Computed values

r²SCAN+U+rVV10 gives Rb2Zn(SO4)2·6H2O (No. 14) a bulk modulus of 30 GPa.

r2SCAN predicts that rubidium lithium ruthenium hydride (Rb2LiRuH6) (No. 164) has a mean energy to give off all its H2 of 1.20 eV per molecule and a mass that it can give off as H2 of 2.12 %.

derived from G0W0 with the Bethe-Salpeter equation (from r²SCAN) and from G0W0@r²SCAN gives AuGaI4 (I-4) a ratio of the lowest singlet exciton's binding energy to G0W0's least direct gap of 7.3 %.

r2SCAN gives LiTaO2 (P63/mmc) a shear modulus of 118 GPa and a Young's modulus of 290 GPa.

r2SCAN gives Ti5CO2N2 (No. 12) a volume of 9.7 Å³/atom.

r2SCAN predicts that yttrium indium oxide (Y3In5O12) (No. 230) has a formation energy of -2.50 eV/atom.

r²SCAN+rVV10 gives magnesium cadmium selenide (MgCdSe2) (No. 31) a formation energy of -1.09 eV/atom.

r2SCAN gives a (10-17)-oriented surface of sodium indium sulfide (NaInS2) (No. 166) a surface energy of 0.43 J/m2.